DFT results

amorphous InGaZnO4 of low density (4.75 g/cm³), O atom (bonded to 1 In, 1 Ga and 2 Zn; 3.20 Å from the defect) at interstitial H (charge -1; as H on metal; nearest metals Ga at 1.6 Å, In at 2.9 Å, Zn at 2.9 Å, In at 3.1 Å and Zn at 3.1 Å) by HSE06 on r2SCAN geometries (remark: such values missed their lab check; a learned potential made the glass; the structure isn't a minimum in HSE06; usually not the lowest form at this charge; includes a lasting rearrangement of the glass) → nuclear quadrupole coupling constant C_Q of ¹⁷O -2.85 MHz
amorphous HfO2 with 6.7 OH per nm², reaction Hf(NMe2)4 → HfC8H24N4(H)* (in which the surface's O-H bond parts, with what it took from the surface in brackets; Hf(NMe2)4 = tetrakis(dimethylamido)hafnium) at a full inhibitor layer of (diethylamino)trimethylsilane (bound by SiMe3(NEt2) + H* → SiC3H9* + C4H11N; 2.5 per nm²), 1.19 nm² cell by r2SCAN+rVV10 (remark: not checked against measurements; a product has no bond to the surface, and might desorb; one patch of a glass that a learned potential made) → ΔE, separated reactants → adsorbed products -0.78 eV
(2×1)-reconstructed Si(100) carrying one H on every dimer atom, etch step H2O2(g) → H2O (near the surface, with no covalent bond to it) + O (on the site's own Ge and its neighbour Si), with the surface's Ge-Si (the named bond) parted (the first reaction of H2O2 near the Ge-Si dimer bond of (*Si)2(*SiH)GeH; Ge in place of the reacting Si atom), periodic surface cell, 1.18 nm² in area by HSE06-D3(BJ)//r2SCAN+rVV10 (remark: r2SCAN+rVV10 missed its lab check on barriers; another bond may react more easily) → activation barrier relative to the adsorbed state 1.08 eV, transition state energy with respect to the separated reactants 0.88 eV, activation energy of the reverse reaction 5.41 eV, Ea,overall (largest rise from any state to a later one) 1.08 eV
vacant O site in amorphous Ga–Zn oxide (Ga:Zn = 1:5), realization no. 2 of the 150-atom cell by HSE06 (relaxed in HSE06) (remark: a learned potential made the glass; not checked against measurements) → percolation barrier for migration, referenced to the deepest site, charge +2 1.71 eV
gas-phase reaction Li(OiPr) → Li + OiPr by CCSD(T)//PBE0-D3(BJ) (remark: not checked against measurements) → bond-breaking enthalpy at 298 K 387.7 kJ mol⁻¹
splitting of adsorbed CH into C and H adatoms on Co/Si-terminated CoSi(100) by harmonic transition-state theory on optB88-vdW//rev-vdW-DF2 (remark: the same calculation in rev-vdW-DF2 missed its lab check on barriers) → base-10 logarithm of the forward reaction rate constant in s⁻¹ at 200 °C -4.9, base-10 logarithm of the forward reaction rate constant in s⁻¹ at 300 °C -1.7, base-10 logarithm of the forward reaction rate constant in s⁻¹ at 400 °C 0.6
free-standing SnO monolayer with an H adatom by rev-vdW-DF2 (remark: such values missed their lab check) → ε(+/−) − Ev 1.67 eV, Ec − ε(+/−) 1.38 eV, defect level ε(+1/-1) with respect to the vacuum level -3.92 eV
amorphous SiO2 surface carrying 4.1 × 10¹⁴ OH/cm², band of the Si-O stretch of OH bonded to Si (mixed with the motion of the slab's own bonds; 2 modes per cell) at the reacting site after the step O-H* + Si(nPr)(OMe)3 → O-Si(nPr)(OMe)2* + MeOH, computational cell 1.5 nm² in area by DFT-PBEsol (remark: not checked against measurements; one small patch, and a learned potential made the glass; the product may have lower forms; less sure, as it couples to atoms that were held) → integrated IR absorption intensity per cell, polarised along the surface normal 91 km/mol
reaction Al(C2H5)2* + TiCpCl3* → Al(C2H5)2Cl* + TiCpCl2* on Al-terminated Al3Ti(110) by RPBE//rev-vdW-DF2 (remark: this method puts whole depositions too far uphill) → reaction energy relative to isolated adsorbed species, without coadsorbate interactions -0.35 eV
polar orthorhombic (Pca21) HfO2 with uncompensated vacancies on 1.56% of the O sites, stress-free, Hf32O63 cell, uniform polarization reversal through the tetragonal structure by DFT (LDA) (remark: the same calculation in r2SCAN+rVV10 missed its lab check; real films switch at far lower fields) → intrinsic coercive field for forward switching, from the steepest slope of the energy path 19.8 MV/cm, backward intrinsic coercive field (maximum-slope estimate from the switching path) 19.4 MV/cm
CNH2(a) → NH2(a) + C(a) on the molybdenum (321) surface by harmonic transition-state theory on optB88-vdW//rev-vdW-DF2 (remark: the same calculation in rev-vdW-DF2 missed its lab check on barriers) → base-10 logarithm of the forward reaction rate constant in s⁻¹ at 200 °C 5.3, base-10 logarithm of the forward reaction rate constant in s⁻¹ at 300 °C 6.7, base-10 logarithm of the forward reaction rate constant in s⁻¹ at 400 °C 7.8, log10(k_rev/s⁻¹) at 300 °C, per site at unit coverages -4.0
clean α-Al2O3(0001), Si atom (in Cl2HSi; bonded to H and 2 Cl, and to O of the surface) of reacted SiHCl3 (split into Cl2HSi (on Al and O) and Cl (on Al)), 0.73 nm⁻² coverage by PBEsol ΔSCF on r2SCAN+rVV10 geometries (remark: not checked against measurements; other products may be lower) → shift in silicon 2p3/2 binding energy from that of silicon bonded to H and 3 Cl in SiHCl3 vapour -1.10 eV
amorphous In-Zn-O with In:Zn = 1:3, In atom (with a share of the trapped electrons; neighbours O at 2.12, 2.14, 2.23 and 2.27 Å; nearest metal Zn at 2.65 Å; 2.04 Å from the defect) at an O vacancy holding one H (charge -1; as H on metal; the missing O was bonded to 1 In and 3 Zn; nearest metals Zn at 1.5 Å, Zn at 1.8 Å, In at 2.0 Å, Zn at 2.5 Å and Zn at 3.1 Å) by DFT (r2SCAN) (remark: not checked against measurements; a learned potential made the glass; it may ionize in a larger cell; metals trap two of the electrons, and in HSE06 such forms are almost never as stable as charge +1; without the cell's charged background, about 0.2 eV higher per unit of positive charge; with the core hole its sign may differ) → In 1s BE shift (initial state only) vs. mean In BE of the defect-free film 0.40 eV, initial-state In 1s core-level shift (CLS) from the same atom's binding energy in the pristine structure 0.29 eV
initially unpassivated InP(110) with hydrogen adsorbed to an areal density of 8.2 atoms/nm², reaction 1/2 H2(g) → H(surface), periodic surface cell, 1.47 nm² in area by r2SCAN+rVV10 (remark: this method missed its lab check on metals) → integral reaction energy at this coverage, averaged from zero coverage -0.24 eV, ΔEr averaged over the coverage interval starting at 5.4 nm⁻² and ending at this coverage -0.29 eV
gas-phase dissociative electron attachment e⁻ + SnH2(OMe)2 → SnH(OMe)2⁻ + H by ωB97M-V//ωB97X-D3(BJ) (remark: not checked against measurements) → thermodynamic threshold (T = 0 K) 0.49 eV
β-Si3N4(0001) with 6.0 OH/nm² and 6.0 NH/nm², reaction Ru(tmm)(CO)3 → Ru(tmm)(CO)2* + CO (Ru(tmm)(CO)3 = tricarbonyl(trimethylenemethane)ruthenium) at a full inhibitor layer of bis(dimethylamino)dimethylsilane (bound by SiMe2(NMe2)2 + H* → SiC4H12N* + C2H7N; 2.0 per nm²), less one molecule per cell,, 1.50 nm² supercell, gas pressure 10 Pa by transition-state theory on ωB97M-V//r2SCAN+rVV10 (remark: not checked against measurements; the reference layer relaxed to a lower form; the slab has a lower form; with estimated vibrations) → log10 of the net rate per site in s⁻¹ at 150 °C, ignoring competing reactions -10.2, log10 of the net rate per site in s⁻¹ at 250 °C, ignoring competing reactions -8.2, log10 of the net rate per site in s⁻¹ at 350 °C, ignoring competing reactions -6.9
gaseous AuS⁺, triplet, cation of: gold monosulfide by ωB97X-D3(BJ) → Au–S interatomic distance 2.189 Å
the fourth transition state in the aqueous cleavage of the Si-N bond of Si(OH)2F-NHSiH3 (a cluster model of silicon nitride) by water (helped by H3PO4), 3 further explicit waters, etchant at 1 mol/L, associative path; at this point: Si-N breaks by B3LYP-D4/C-PCM → r(Si–N_leaving) 2.923 Å, absolute value of the imaginary frequency 77 1/cm
gaseous AsS2, name: arsenic disulfide by CCSD(T)//ωB97X-D3(BJ) (remark: not checked against measurements) → vertical IP 9.33 eV, adiabatic ionization energy (AIE) including structural rearrangement of the cation 7.92 eV, vertical electron affinity (VEA) 2.94 eV, EA (adiabatic) 3.31 eV, first VDE of the corresponding monoanion 3.48 eV
Ru(CH2CHCHCH2) adsorbed on the Ru(10-11) surface by rev-vdW-DF2 → shortest bond between an Ru atom of the adsorbate and an Ru atom of the surface 2.40 Å, nearest-neighbour C_ads–Ru_surf distance 2.17 Å, d_max(C-C) within the adsorbate 1.45 Å, d_Ru–C of the adsorbed species 2.12 Å
amorphous indium gallium zinc oxide with an atomic ratio of In:Ga:Zn = 4:1:1, O atom (bonded to 2 In and 2 Zn; 3.68 Å from the defect) at an O vacancy holding one H (charge -1; as H on metal; the missing O was bonded to 2 In, 1 Ga and 1 Zn; nearest metals Zn at 1.8 Å, In at 1.8 Å, Zn at 2.5 Å, In at 2.7 Å and In at 3.5 Å) by HSE06 on r2SCAN geometries (remark: such values missed their lab check; a learned potential made the glass; it may ionize in a larger cell; metals trap two of the electrons, and in HSE06 such forms are almost never as stable as charge +1) → nuclear quadrupole coupling constant C_Q of ¹⁷O 2.01 MHz
the gas-phase dissociative ionization e⁻ + SiF3(SH) → SiF3 + SH⁺ + 2 e⁻ by ωB97M-V//ωB97X-D3(BJ) (remark: not checked against measurements) → thermodynamic threshold (T = 0 K) 14.58 eV
bare TiN(100), reaction MoF6 → MoF5* + F* at a full inhibitor layer of aniline (bound by aniline → C6H6N* + ½ H2; 4.5 per nm²), 1.78 nm² cell by rev-vdW-DF2//r2SCAN+rVV10 (remark: not checked against measurements) → ΔE, separated reactants → adsorbed products -1.26 eV
bare NiAl(110), I atom (in I3Ti; bonded to Ti; one of 2 alike) of reacted TiI4 (split into I3Ti (on Ni) and I (on Al and Ni)), coverage 1.08 per nm² by r2SCAN on r2SCAN+rVV10 geometries (remark: other products may be lower) → atoms-in-molecules (AIM) charge on I in the ground state -0.51 e, q_Bader(I) with the core hole (hole charge included) -0.01 e, ΔN_Bader of the adsorbate (core-hole state minus ground state, overestimates charge transfer) 0.72
w-indium(III) nitride, point defect Si_i, Δμi = 0 for all elements, relative to the elemental phases by rev-vdW-DF2 with HSE06 band edges (remark: an unsure finite-size correction; a lower state may be missing; not checked against measurements) → defect formation enthalpy with the Fermi energy at midgap -0.86 eV, energetically most favorable charge state, Fermi level halfway between VBM and CBM 4 e
otherwise H-covered 3C-SiC(001)-2×1, reaction C2H2(g) → C2H2* (addition to dangling bonds; one C atom bonds to each site) at the two atoms of one dimer (bare Si and bare Si), slab model with a 1.52 nm² lateral cell by rev-vdW-DF2//r2SCAN+rVV10 (remark: r2SCAN+rVV10 missed its lab check on barriers; a barrierless path may exist; its electronic state is in doubt; the saddle may be that of another motion) → activation barrier relative to the adsorbed state 0.00 eV, ETS relative to separated reactants -0.94 eV, activation energy of the reverse reaction 2.35 eV
CrB-type HfAl in Cmcm by RPBE (remark: not checked against measurements) → square of the intraband plasma energy along the a axis 38.2 eV², squared Drude plasma frequency (ħω_p)² along b 11.4 eV², c-axis Drude plasma energy squared 13.4 eV²
Co native oxide surface model: wurtzite CoO(0001), 5.7 OH/nm², all bridging, HfCl4 adsorbed on a full inhibitor layer of butanethiol (bound by BuSH + OH* → C4H9S* + H2O; 5.7 per nm²), less one molecule per cell,, 1.40 nm² supercell, gas pressure 10 Pa by transition-state theory on HSE06-D3(BJ)//r2SCAN+rVV10 (remark: not checked against measurements; with estimated vibrations) → base-10 logarithm of the equilibrium fractional coverage of the intact adsorbate at 250 °C, without reactions -2.4
second transition state in the aqueous cleavage of the Si-C bond of Si(OSiH3)(OH)2-CH3 (a cluster model of a low-k organosilicate) by HF, 3 further explicit waters, etchant at 1 mol/L, associative path; at this point: Si-C breaks and 3 H transfers by ωB97M-V/SMD//B3LYP-D4 → Wiberg index of the scissile Si–C bond to the leaving group 0.43, q_IAO(central Si) 1.87 e, charge of the departing C atom in the intrinsic atomic orbital basis -0.88 e
reaction of adsorbed Al(CH3)3Cl with adsorbed RhCl2 to form adsorbed Al(CH3)2Cl and Rh(CH3)Cl2 on Rh(111) by harmonic transition-state theory on RPBE//rev-vdW-DF2 (remark: only an estimate, as no saddle converged; further bonds break past the saddle) → log10(k_rev/s⁻¹) at 300 °C, per site at unit coverages 3.3
gas-phase reaction BH2(OtBu) → BH + tBuOH by transition-state theory on ωB97M-V//PBE0-D3(BJ) (remark: not checked against measurements; the saddle lies below the separated products) → log10 k∞ (s⁻¹) at 200 °C -36.7, log10 k∞ (s⁻¹) at 300 °C -27.1, log10 k∞ (s⁻¹) at 400 °C -20.7
interstitial Ag near the a-HfO2/a-In3GaZn2O8 interface, 0.5 Å into the amorphous In3GaZn2O8 from interface 2, bonded to 4 O at charge +3, bonded to 3 O + 1 Zn at charge +1, Fermi level at the VBM of amorphous In3GaZn2O8, against fcc Ag by HISS (remark: one site in one model; includes a wider rearrangement of the stack; a hybrid's energy for a metal is a doubtful reference; not checked against measurements) → defect formation energy in charge state +3 -3.23 eV, defect formation energy in charge state +2 -2.23 eV, defect formation energy in charge state +1 -0.98 eV